Calculations on B3N2As (space group I-4m2) with DFT-r2SCAN yield a calculated band gap of 1.18 eV.

Calculations on the (001) surface plane of La$_{5}$Pt$_{2}$ (space group C2/c) (10.8 Å film) with DFT-r2SCAN yield a surface energy of 0.91 J/m2.

With r2SCAN+SOC, we obtain for the (10-10) surface plane of Mg$_{2}$Ge (space group P-62m) (18.5 Å film) a work function of 3.65 eV.

Calculations on the (100) surface of PdNiP (space group P4/nmm) (3.6 Å film) with DFT-PBEsol yield a work function of 4.87 eV.

Calculations on the (11-20) surface plane of AgGaTe$_{2}$ (space group R3m) (4.4 Å film) with PET-MAD-S 1.6 (machine-learned potential) yield a surface energy of 0.15 J/m2.

Calculations on ScBiSe (space group P4/nmm) with PET-OMAD-S (machine-learned potential) yield an elastic constant C44 of 24.13 GPa, a Poisson's ratio (Hill average) of 0.257, a longitudinal speed of sound in a polycrystal of 3.619 km/s, a transverse speed of sound in a polycrystal of 2.071 km/s and an elastic Debye temperature of 235.9 K.

With mTASK, we obtain for LaCrP$_{2}$O$_{8}$ (space group P-3) a largest spin moment on one atom of 3.073 μB.

Calculations on the (001) surface plane of Rb$_{2}$PdN$_{2}$O$_{4}$Cl$_{2}$ (space group Cmce) (11.6 Å film) with DFT-HSE06 yield a calculated band gap of 3.75 eV.

With r2SCAN+rVV10, we obtain for CoPt$_{3}$Al$_{4}$ (space group R3) a formation energy of -0.87 eV/atom.

With DFT-HSE06, we obtain for YRuIrSi$_{2}$ (space group I-4m2) a formation energy of -1.22 eV/atom.

Calculations on the v$_{\mathrm{Nb}}^{0}$ defect in a sheet of NbSn$_{2}$S$_{6}$ (36-atom cell) with SOGGA yield a work function of 6.35 eV.

Calculations on the (101) surface plane of Ag$_{5}$Cu$_{4}$ (space group I4/mmm) (11.3 Å film) with DFT-HSE06 (remark: doubtful: it includes the strain energy of another functional's geometry) yield a surface energy of 1.03 J/m2.